Relaxed structures from a DFT study of interstitial H near the interface of monoclinic ZrO2(001) on amorphous SiO2

They can include metastable forms and reference structures, such as a clean host or a free molecule. Learned potentials proposed many of the starting structures, and made any amorphous part.

A periodic cell (HO178Si39Zr50, charge +1), relaxed in r2SCAN:
268
Lattice="11.5549 0 0 0.1303 11.6515 0 0 0 26.6745" pbc="T T T"
O 0.56 4.117 0.037
O 10.591 1.856 0.087
O 2.91 8.704 0.074
O 8.025 8.926 0.105
O 3.475 11.406 0.062
O 1.206 6.79 0.208
O 6.18 4.185 0.293
O 2.788 2.286 0.481
O 0.602 9.371 0.481
O 7.508 0.281 0.594
O 9.753 5.331 0.562
Zr 5.739 11.491 0.634
O 5.507 7.062 0.74
Zr 3.578 6.818 0.936
Zr 10.086 9.081 0.97
Zr 0.794 2.252 1.226
Zr 7.803 4.533 1.211
Zr 9.19 0.799 1.383
Zr 4.745 3.206 1.369
Zr 2.427 10.175 1.537
Zr 0.143 5.627 1.584
Zr 6.872 8.057 1.66
O 1.198 0.318 1.782
O 8.367 2.725 1.807
O 3.641 4.931 1.76
O 5.902 9.816 1.883
O 10.745 7.426 2.027
O 5.492 1.466 2.359
O 10.19 10.789 2.402
O 7.796 6.216 2.462
O 0.902 3.809 2.551
O 3.302 8.434 2.57
O 8.686 8.734 2.725
O 10.893 1.758 2.752
O 6.333 4.052 2.829
O 1.704 6.316 2.845
O 3.876 11.05 2.792
O 3.522 2.863 3.22
O 8.168 0.565 3.275
O 10.402 5.166 3.252
O 1.232 9.812 3.265
O 5.91 7.641 3.491
Zr 0.203 0.004 3.668
Zr 7.185 2.321 3.695
Zr 2.637 4.653 3.723
Zr 9.567 7.032 3.723
Zr 4.864 9.43 3.759
Zr 3.986 1.067 4.022
Zr 1.774 8.009 4.13
Zr 8.722 10.399 4.089
Zr 10.924 3.39 4.16
Zr 6.358 5.741 4.167
O 1.935 0.782 4.441
O 8.912 3.05 4.541
O 4.351 5.417 4.51
O 6.699 10.103 4.489
O 11.31 7.607 4.605
O 5.876 1.338 5.05
O 1.285 3.674 5.127
O 8.257 5.986 5.137
O 10.601 10.648 5.062
O 3.648 8.326 5.179
O 11.227 1.484 5.375
O 6.643 3.817 5.419
O 9.013 8.46 5.395
O 4.403 10.816 5.38
O 2.077 6.126 5.459
O 3.59 2.102 5.913
O 1.35 9.082 5.934
O 8.322 11.436 5.938
O 10.554 4.442 5.989
O 5.981 6.677 6.071
Zr 1.583 1.758 6.32
Zr 6.316 11.062 6.328
Zr 8.524 4.098 6.381
Zr 3.946 6.413 6.416
Zr 10.918 8.708 6.366
Zr 9.947 0.442 6.725
Zr 5.326 2.78 6.729
Zr 0.757 5.108 6.802
Zr 7.737 7.42 6.801
Zr 3.108 9.745 6.762
O 2.147 11.558 7.095
O 9.036 2.284 7.205
O 4.394 4.587 7.202
O 6.774 9.222 7.163
O 11.406 6.926 7.281
O 6.218 1.082 7.698
O 10.926 10.396 7.676
O 1.624 3.402 7.761
O 8.607 5.721 7.813
O 3.999 8.043 7.804
O 0.075 1.317 8.013
O 4.803 10.613 7.987
O 7.045 3.664 8.052
O 2.448 5.967 8.108
O 9.415 8.275 8.06
O 1.975 9.382 8.549
O 8.829 0.102 8.56
O 4.242 2.449 8.568
O 11.181 4.75 8.677
O 6.664 7.093 8.726
Zr 1.069 11.223 8.931
Zr 7.937 1.911 8.966
Zr 3.307 4.242 9.029
Zr 5.68 8.893 8.997
Zr 10.294 6.585 9.082
Zr 4.699 0.618 9.327
Zr 0.104 2.933 9.425
Zr 9.419 9.945 9.372
Zr 7.098 5.264 9.468
Zr 2.483 7.636 9.479
O 2.689 0.253 9.74
O 7.435 9.566 9.827
O 5.09 4.929 9.941
O 9.671 2.479 9.978
O 0.5 7.165 9.985
O 11.297 10.228 10.248
O 6.587 0.862 10.318
O 1.949 3.251 10.388
O 4.4 7.805 10.447
O 8.958 5.508 10.498
O 0.426 1.017 10.624
O 7.356 3.345 10.619
O 5.167 10.307 10.588
O 2.806 5.634 10.732
O 9.719 8.023 10.736
O 4.29 1.688 11.116
O 2.089 8.927 11.176
O 8.995 11.06 11.199
O 11.27 3.976 11.386
Zr 2.286 1.224 11.611
O 6.691 6.211 11.59
Zr 9.214 3.676 11.706
Zr 4.703 5.956 11.726
Zr 7.103 10.506 11.701
Zr 0.105 8.356 11.759
Zr 10.657 0.003 11.906
Zr 6.12 2.217 11.86
Zr 3.849 9.537 11.966
Zr 1.494 4.692 12.071
Zr 8.533 7.096 12.215
O 3.03 11.239 12.405
O 7.603 8.785 12.525
O 4.97 3.886 12.609
O 1.428 6.922 12.65
O 11.047 9.94 12.762
O 9.658 1.693 12.912
O 2.466 2.958 12.94
O 7.22 0.678 12.955
O 7.607 3.089 13.145
O 10.533 7.136 13.095
O 3.979 7.747 13.079
O 0.678 0.65 13.231
O 9.231 5.074 13.167
O 5.48 10.593 13.155
O 3.194 5.421 13.41
Si 3.945 3.106 13.629
O 4.716 1.585 13.656
Si 8.248 1.714 13.734
Si 2.68 6.941 13.678
O 0.193 4.976 13.844
Si 10.214 5.885 14.215
Si 5.017 0.045 14.296
O 1.567 9.881 14.337
Si 0.836 11.368 14.542
H 0.394 4.456 14.631
O 8.801 6.891 14.706
O 3.919 11.089 15.11
O 10.881 11.119 15.127
O 3.821 3.465 15.158
O 2.26 7.47 15.152
O 6.112 0.253 15.45
O 8.192 1.676 15.355
Si 1.609 8.877 15.633
O 1.531 0.384 15.789
O 10.457 5.31 15.776
O 9.077 9.269 15.873
Si 8.586 7.729 16.083
O 11.627 8.756 16.116
Si 10.501 9.949 16.192
Si 6.876 1.375 16.311
Si 2.934 11.197 16.37
O 5.974 2.723 16.51
Si 4.576 3.564 16.576
O 7.051 7.741 16.554
O 4.75 5.149 16.813
O 2.487 9.671 16.752
Si 10.505 5.854 17.31
O 9.417 7.056 17.317
O 3.482 0.315 17.601
O 3.52 2.969 17.635
O 0.431 6.434 17.61
O 10.506 10.621 17.64
O 4.783 7.699 17.706
O 7.22 0.748 17.756
Si 6.293 8.3 17.873
O 6.52 9.893 17.91
Si 4.379 6.152 18.034
O 2.837 6.056 18.443
Si 3.13 1.647 18.468
O 10.236 4.745 18.486
O 1.562 1.606 18.823
Si 7.14 11.127 18.769
Si 1.36 6.434 18.936
O 5.295 5.612 19.248
Si 10.217 10.784 19.214
O 6.838 7.729 19.302
O 8.602 10.818 19.42
O 1.364 7.88 19.629
O 10.825 0.479 19.708
O 4.075 1.668 19.757
Si 10.952 4.457 19.948
O 6.037 11.397 19.92
Si 0.487 1.489 20.039
O 0.753 5.35 19.973
O 10.897 9.549 20.013
Si 6.356 6.43 20.141
O 11.351 2.926 20.199
O 7.618 5.493 20.452
O 1.899 10.254 20.532
Si 0.792 9.056 20.553
Si 4.935 0.736 20.75
O 9.989 4.846 21.189
O 1.314 1.012 21.369
O 5.97 1.694 21.534
O 5.583 6.798 21.529
O 3.932 11.609 21.65
Si 8.485 5.004 21.725
Si 2.321 11.319 21.699
O 5.327 4.189 22.024
O 0.619 8.577 22.095
O 7.848 3.584 22.259
Si 6.337 2.984 22.421
Si 5.125 5.688 22.618
O 8.408 6.173 22.867
O 3.619 5.818 23.132
O 1.835 10.655 23.12
Si 0.817 9.404 23.471
O 6.075 2.462 23.941
O 6.064 5.837 23.934
O 10.947 9.918 24.017
Si 7.455 6.605 24.119
O 7.197 8.18 24.34
O 10.209 0.701 24.382
O 1.703 4.762 24.39
O 11.371 2.988 24.457
O 8.413 10.432 24.518
O 3.54 1.421 24.619
Si 3.237 5.191 24.586
O 1.363 8.426 24.637
O 10.759 5.492 24.82
Si 9.929 10.844 24.843
Si 4.813 2.428 24.928
O 4.135 3.886 24.967
Si 0.339 4.382 25.103
Si 11.193 1.612 25.243
Si 7.384 9.466 25.327
O 8.185 6.038 25.468
O 1.128 1.035 25.697
O 3.49 6.234 25.747
O 6.05 10.271 25.732
Si 9.763 6.227 25.856
Si 2.76 1.076 26.004
O 10.212 7.743 26.064
Si 1.409 8.27 26.237
O 5.246 1.838 26.396
O 10.066 10.848 26.466

A periodic cell (HO178Si39Zr50, net moment 1 μB), relaxed in r2SCAN:
268
Lattice="11.5549 0 0 0.1303 11.6515 0 0 0 26.6745" pbc="T T T"
O 0.553 4.125 0.047
O 10.6 1.857 0.1
O 2.901 8.713 0.083
O 8.023 8.92 0.105
O 3.482 11.42 0.059
O 1.183 6.806 0.195
O 6.219 4.197 0.304
O 2.796 2.3 0.49
O 9.75 5.354 0.542
O 0.599 9.39 0.49
O 7.508 0.279 0.614
Zr 5.737 11.495 0.677
O 5.484 7.072 0.773
Zr 3.553 6.828 0.984
Zr 10.088 9.086 0.985
Zr 0.803 2.259 1.239
Zr 7.834 4.528 1.236
Zr 9.197 0.795 1.399
Zr 4.778 3.218 1.389
Zr 2.438 10.188 1.545
Zr 0.147 5.638 1.59
Zr 6.879 8.045 1.671
O 1.211 0.326 1.783
O 8.391 2.719 1.818
O 3.663 4.925 1.761
O 5.932 9.814 1.897
O 10.75 7.43 2.027
O 5.515 1.467 2.369
O 10.207 10.787 2.41
O 7.811 6.216 2.474
O 0.919 3.82 2.556
O 3.323 8.45 2.575
O 8.698 8.733 2.735
O 10.911 1.762 2.76
O 6.355 4.047 2.84
O 1.746 6.332 2.806
O 3.911 11.062 2.774
O 3.553 2.871 3.233
O 10.415 5.169 3.247
O 8.191 0.565 3.289
O 1.255 9.823 3.269
O 5.934 7.646 3.507
Zr 0.223 0.013 3.683
Zr 7.211 2.322 3.718
Zr 2.654 4.658 3.726
Zr 9.582 7.038 3.743
Zr 4.891 9.437 3.768
Zr 4.011 1.071 4.036
Zr 1.796 8.014 4.138
Zr 8.747 10.396 4.109
Zr 10.947 3.393 4.177
Zr 6.383 5.741 4.188
O 1.962 0.784 4.435
O 8.937 3.053 4.545
O 4.373 5.423 4.5
O 6.725 10.105 4.491
O 11.334 7.608 4.598
O 5.906 1.338 5.057
O 1.312 3.676 5.126
O 8.287 5.986 5.15
O 10.63 10.652 5.067
O 3.673 8.328 5.177
O 11.255 1.486 5.376
O 6.673 3.817 5.424
O 2.095 6.13 5.426
O 9.044 8.458 5.412
O 4.429 10.821 5.373
O 3.622 2.095 5.919
O 1.376 9.074 5.933
O 8.351 11.425 5.947
O 10.578 4.436 5.994
O 6.007 6.667 6.08
Zr 1.611 1.759 6.332
Zr 6.344 11.052 6.341
Zr 8.55 4.094 6.406
Zr 3.962 6.416 6.411
Zr 10.948 8.691 6.391
Zr 9.983 0.429 6.74
Zr 5.363 2.773 6.745
Zr 0.784 5.113 6.815
Zr 7.763 7.408 6.831
Zr 3.135 9.747 6.772
O 2.181 11.561 7.088
O 9.068 2.271 7.197
O 4.43 4.585 7.184
O 6.798 9.209 7.152
O 11.42 6.917 7.279
O 6.257 1.069 7.7
O 10.961 10.379 7.681
O 1.659 3.397 7.751
O 8.637 5.71 7.831
O 4.029 8.04 7.797
O 0.112 1.304 8.009
O 4.835 10.609 7.98
O 7.082 3.652 8.055
O 2.477 5.971 8.051
O 9.44 8.26 8.094
O 2.005 9.397 8.533
O 8.872 0.084 8.56
O 4.29 2.448 8.572
O 11.235 4.75 8.684
O 6.698 7.089 8.74
Zr 1.104 11.216 8.941
Zr 7.973 1.898 8.97
Zr 3.365 4.257 9.016
Zr 5.71 8.891 9.012
Zr 10.314 6.573 9.139
Zr 4.74 0.612 9.339
Zr 0.168 2.929 9.434
Zr 9.448 9.929 9.396
Zr 7.149 5.26 9.518
Zr 2.525 7.636 9.478
O 2.735 0.242 9.736
O 7.461 9.592 9.802
O 5.137 4.892 9.937
O 9.729 2.431 9.961
O 0.52 7.195 9.963
O 6.637 0.851 10.315
O 11.33 10.214 10.258
O 2.056 3.215 10.352
O 4.437 7.862 10.439
O 9.043 5.422 10.496
O 0.477 0.995 10.625
O 7.411 3.309 10.607
O 2.811 5.77 10.614
O 5.2 10.338 10.585
O 9.759 7.962 10.829
O 4.351 1.651 11.141
O 2.104 8.923 11.171
O 9.028 11.054 11.203
O 11.37 3.884 11.369
Zr 2.334 1.204 11.62
O 6.771 6.129 11.595
Zr 9.313 3.64 11.668
Zr 4.69 5.892 11.732
Zr 7.112 10.542 11.684
Zr 0.114 8.328 11.772
Zr 6.179 2.229 11.869
Zr 10.825 11.634 11.906
Zr 1.686 4.669 11.99
Zr 3.878 9.518 11.951
Zr 8.445 7.075 12.427
O 3.054 11.219 12.421
O 7.569 8.81 12.454
O 5.059 3.827 12.693
O 1.44 6.915 12.652
O 11.062 9.914 12.774
O 9.705 1.637 12.937
O 7.245 0.683 12.969
O 2.538 2.884 12.959
O 7.689 3.092 13.13
O 3.98 7.783 13.101
O 0.695 0.63 13.24
O 9.469 4.924 13.219
O 5.503 10.566 13.173
O 10.589 7.104 13.299
O 3.249 5.45 13.39
O 4.746 1.528 13.719
Si 8.29 1.711 13.739
Si 4.002 3.034 13.652
Si 2.695 6.954 13.673
O 0.495 4.815 13.872
Si 10.602 5.668 14.078
O 1.571 9.871 14.348
Si 5.167 11.642 14.331
O 8.218 6.968 14.469
Si 0.833 11.351 14.548
H 0.738 4.292 14.644
O 10.878 11.108 15.14
O 3.833 3.489 15.157
O 2.242 7.449 15.158
O 3.949 11.027 15.165
O 8.194 1.68 15.367
O 6.14 0.21 15.482
Si 1.577 8.855 15.629
O 9.028 9.21 15.648
O 10.511 5.389 15.675
O 1.54 0.372 15.787
Si 8.334 7.741 15.864
O 11.584 8.726 16.068
Si 10.421 9.876 16.101
Si 6.878 1.366 16.317
Si 2.92 11.162 16.385
O 5.965 2.713 16.516
O 6.872 7.897 16.514
Si 4.576 3.568 16.577
O 2.428 9.649 16.774
O 4.749 5.148 16.864
O 9.176 6.997 17.075
Si 10.368 5.925 17.204
O 3.436 0.29 17.632
O 3.496 2.958 17.606
O 0.222 6.591 17.638
O 10.298 10.464 17.586
O 4.653 7.727 17.721
O 7.204 0.762 17.782
Si 6.157 8.355 17.873
Si 4.254 6.175 18.023
O 6.375 9.947 17.974
O 10.117 4.769 18.348
O 2.676 6.057 18.282
Si 3.076 1.653 18.444
O 1.498 1.643 18.76
Si 7.069 11.157 18.802
Si 1.237 6.446 18.885
Si 10.125 10.716 19.159
O 5.069 5.685 19.329
O 6.727 7.733 19.273
O 8.522 10.795 19.454
O 10.778 0.421 19.556
O 1.327 7.833 19.686
O 3.987 1.707 19.758
Si 10.826 4.439 19.808
Si 0.383 1.479 19.931
O 0.655 5.286 19.854
O 10.836 9.511 19.985
O 5.983 11.466 19.96
O 11.176 2.89 20.052
Si 6.224 6.464 20.14
O 7.474 5.491 20.401
O 1.825 10.247 20.513
Si 0.729 9.04 20.554
Si 4.842 0.784 20.761
O 9.879 4.861 21.052
O 1.187 1.017 21.285
O 5.851 1.747 21.567
Si 8.396 5.025 21.645
O 5.541 6.86 21.566
O 3.824 11.648 21.633
Si 2.215 11.346 21.659
O 5.282 4.245 22.06
O 0.555 8.59 22.104
O 7.795 3.602 22.21
Si 6.283 3.026 22.433
Si 5.095 5.745 22.657
O 8.359 6.198 22.786
O 1.737 10.703 23.091
O 3.595 5.871 23.181
Si 0.763 9.427 23.474
O 6.085 2.504 23.96
O 6.057 5.887 23.952
O 10.887 9.912 24.025
Si 7.462 6.645 24.081
O 7.214 8.22 24.316
O 10.214 0.709 24.393
O 1.716 4.732 24.407
O 11.353 3 24.469
O 8.379 10.484 24.545
O 3.554 1.453 24.632
Si 3.234 5.207 24.627
O 1.354 8.476 24.638
O 10.787 5.519 24.812
Si 9.903 10.864 24.862
Si 4.827 2.454 24.955
O 4.157 3.917 24.993
Si 0.34 4.388 25.115
Si 11.197 1.621 25.256
Si 7.37 9.484 25.342
O 8.219 6.068 25.402
O 1.139 1.053 25.692
O 3.467 6.247 25.787
Si 9.779 6.254 25.84
O 6.032 10.271 25.76
Si 2.769 1.095 26.013
O 10.224 7.769 26.057
Si 1.4 8.291 26.24
O 5.261 1.855 26.414
O 10.057 10.861 26.48

A periodic cell (HO178Si39Zr50, charge -1), relaxed in r2SCAN:
268
Lattice="11.5549 0 0 0.1303 11.6515 0 0 0 26.6745" pbc="T T T"
O 0.564 4.139 0.045
O 10.612 1.866 0.092
O 2.914 8.732 0.1
O 8.032 8.927 0.096
O 3.498 11.436 0.06
O 1.199 6.822 0.21
O 6.23 4.218 0.294
O 2.808 2.317 0.489
O 9.761 5.367 0.534
O 0.609 9.409 0.505
O 7.519 0.283 0.613
Zr 5.748 11.505 0.677
O 5.488 7.089 0.777
Zr 3.559 6.843 1.004
Zr 10.095 9.101 0.988
Zr 0.813 2.273 1.238
Zr 7.843 4.544 1.23
Zr 9.208 0.81 1.4
Zr 4.793 3.234 1.392
Zr 0.16 5.652 1.595
Zr 2.452 10.207 1.56
Zr 6.885 8.062 1.671
O 1.228 0.346 1.782
O 8.396 2.729 1.795
O 3.676 4.938 1.762
O 5.937 9.831 1.892
O 10.76 7.446 2.019
O 5.527 1.48 2.362
O 10.22 10.802 2.408
O 7.819 6.235 2.461
O 0.934 3.832 2.554
O 3.334 8.465 2.588
O 10.919 1.777 2.748
O 8.707 8.751 2.728
O 6.363 4.063 2.828
O 1.761 6.347 2.811
O 3.925 11.08 2.778
O 3.572 2.89 3.235
O 10.434 5.193 3.238
O 8.21 0.587 3.291
O 1.271 9.846 3.275
O 5.946 7.667 3.505
Zr 0.234 0.034 3.686
Zr 7.223 2.343 3.715
Zr 2.671 4.676 3.736
Zr 9.598 7.061 3.742
Zr 4.902 9.457 3.78
Zr 4.026 1.089 4.044
Zr 8.755 10.413 4.113
Zr 10.965 3.412 4.171
Zr 6.393 5.76 4.185
Zr 1.814 8.034 4.156
O 1.975 0.802 4.434
O 8.947 3.102 4.499
O 4.387 5.441 4.501
O 6.733 10.13 4.482
O 11.348 7.635 4.591
O 5.922 1.361 5.052
O 1.333 3.703 5.122
O 8.297 6.014 5.126
O 10.646 10.677 5.066
O 3.694 8.356 5.19
O 11.268 1.513 5.36
O 6.682 3.841 5.409
O 2.122 6.165 5.433
O 9.059 8.484 5.4
O 4.441 10.847 5.376
O 3.636 2.114 5.922
O 1.392 9.103 5.936
O 8.363 11.416 5.949
O 10.591 4.461 5.967
O 6.023 6.686 6.071
Zr 1.622 1.771 6.338
Zr 6.352 11.077 6.348
Zr 8.563 4.119 6.386
Zr 3.983 6.441 6.431
Zr 10.96 8.727 6.395
Zr 9.994 0.452 6.741
Zr 5.374 2.801 6.75
Zr 0.795 5.143 6.812
Zr 7.782 7.435 6.823
Zr 3.146 9.773 6.797
O 9.019 2.266 7.105
O 6.8 9.229 7.14
O 2.195 11.583 7.097
O 4.448 4.611 7.191
O 11.456 6.964 7.262
O 6.261 1.092 7.691
O 1.681 3.417 7.746
O 10.983 10.401 7.691
O 8.648 5.737 7.785
O 4.044 8.061 7.811
O 0.121 1.329 7.984
O 7.091 3.683 8.037
O 4.851 10.634 7.985
O 2.497 5.987 8.08
O 9.457 8.287 8.083
O 8.906 0.129 8.555
O 4.316 2.48 8.584
O 11.257 4.798 8.604
O 2.027 9.415 8.555
O 6.707 7.113 8.718
Zr 7.99 1.933 8.948
Zr 3.375 4.281 9.045
Zr 5.735 8.916 9.007
Zr 1.096 11.25 8.977
Zr 10.348 6.615 9.135
Zr 4.757 0.645 9.358
Zr 0.206 2.98 9.401
Zr 9.486 9.962 9.426
Zr 7.171 5.286 9.481
Zr 2.523 7.655 9.511
O 2.75 0.274 9.737
O 9.723 2.632 9.753
O 7.477 9.616 9.783
O 5.155 4.93 9.958
O 0.561 7.192 9.976
O 6.672 0.896 10.311
O 11.355 10.24 10.281
O 2.076 3.233 10.358
O 9.015 5.552 10.423
O 4.482 7.83 10.457
O 0.478 1.043 10.613
O 7.411 3.381 10.618
O 5.212 10.346 10.581
O 2.881 5.692 10.696
O 9.804 8.038 10.812
O 4.399 1.654 11.161
O 11.388 4.144 11.183
O 2.145 8.934 11.169
O 9.021 11.115 11.169
Zr 2.328 1.226 11.618
Zr 9.357 3.692 11.597
O 6.762 6.195 11.606
Zr 4.767 6.004 11.72
Zr 7.124 10.549 11.688
Zr 0.137 8.38 11.816
Zr 6.239 2.239 11.887
Zr 10.648 0.061 12.024
Zr 3.904 9.553 11.973
H 10.318 2.114 12.095
Zr 1.583 4.678 12.087
Zr 8.519 7.103 12.43
O 7.613 8.844 12.434
O 3.075 11.244 12.411
O 5.123 3.822 12.711
O 1.502 6.97 12.689
O 11.133 9.927 12.833
O 2.581 2.94 12.896
O 8.073 2.789 13.007
O 7.024 0.651 13.058
O 9.399 5.024 13.125
O 4.061 7.786 13.08
O 5.491 10.507 13.182
O 0.747 0.637 13.268
O 3.348 5.468 13.347
O 10.585 7.13 13.27
O 9.531 0.553 13.653
Si 4.017 3.043 13.655
O 0.448 4.811 13.691
Si 2.777 6.957 13.678
O 4.684 1.514 13.766
Si 8.261 1.426 13.893
Si 10.653 5.625 13.985
Si 5.199 11.623 14.327
O 8.157 7.017 14.437
O 1.664 9.864 14.357
Si 0.928 11.354 14.58
O 3.808 3.528 15.142
O 2.399 7.462 15.177
O 4.029 10.911 15.172
O 11.106 11.049 15.391
O 6.105 0.204 15.547
O 8 1.816 15.461
O 10.459 5.381 15.583
Si 1.666 8.842 15.633
O 9.136 9.166 15.623
O 1.713 0.434 15.73
Si 8.35 7.747 15.843
O 0.128 8.606 16.058
Si 10.532 9.764 16.164
Si 6.75 1.396 16.41
Si 3.006 11.156 16.375
O 6.9 7.979 16.511
Si 4.439 3.586 16.608
O 5.796 2.696 16.652
O 2.445 9.677 16.806
O 4.657 5.159 16.892
O 9.143 6.942 17.047
Si 10.34 5.86 17.116
O 3.515 0.31 17.618
O 3.316 2.992 17.602
O 0.186 6.516 17.591
O 4.65 7.742 17.697
O 10.309 10.193 17.698
O 7.115 0.793 17.869
Si 6.146 8.381 17.859
Si 4.21 6.212 18.036
O 6.295 9.975 17.999
O 10.082 4.709 18.278
O 2.641 6.132 18.328
Si 3.031 1.638 18.422
O 1.461 1.505 18.749
Si 6.999 11.161 18.844
Si 1.16 6.433 18.863
Si 10.06 10.644 19.209
O 5.03 5.727 19.343
O 6.715 7.754 19.261
O 10.7 0.382 19.507
O 8.456 10.771 19.465
O 3.95 1.736 19.736
Si 10.784 4.395 19.736
O 1.161 7.822 19.67
O 0.61 5.245 19.819
Si 0.317 1.419 19.893
O 11.143 2.848 19.987
O 5.926 11.452 20.021
Si 6.205 6.493 20.131
O 10.731 9.529 20.184
O 7.443 5.503 20.382
O 1.768 10.204 20.531
Si 0.654 9.011 20.607
Si 4.775 0.806 20.76
O 9.843 4.819 20.99
O 1.085 0.977 21.277
O 3.613 0.025 21.619
O 5.774 1.772 21.575
Si 8.377 5.017 21.607
O 5.546 6.893 21.57
Si 2.146 11.333 21.651
O 5.264 4.278 22.066
O 7.767 3.599 22.175
O 0.573 8.529 22.155
Si 6.252 3.045 22.422
Si 5.097 5.78 22.66
O 8.365 6.186 22.757
O 1.703 10.7 23.098
O 3.603 5.913 23.199
Si 0.756 9.411 23.496
O 6.071 5.912 23.948
O 6.09 2.527 23.956
O 10.874 9.892 24.034
Si 7.486 6.655 24.058
O 7.246 8.234 24.295
O 10.242 0.708 24.384
O 1.731 4.743 24.408
O 11.368 3.01 24.467
O 8.381 10.511 24.546
O 3.566 1.473 24.633
Si 3.244 5.231 24.636
O 1.367 8.486 24.665
O 10.807 5.534 24.808
Si 9.91 10.872 24.862
Si 4.837 2.476 24.957
O 4.169 3.939 24.992
Si 0.354 4.398 25.113
Si 11.214 1.628 25.251
Si 7.38 9.494 25.335
O 8.243 6.08 25.378
O 1.156 1.063 25.69
O 3.473 6.263 25.802
Si 9.796 6.269 25.834
O 6.04 10.274 25.754
Si 2.785 1.111 26.015
O 10.24 7.782 26.057
Si 1.413 8.308 26.264
O 5.275 1.873 26.412
O 10.066 10.873 26.479
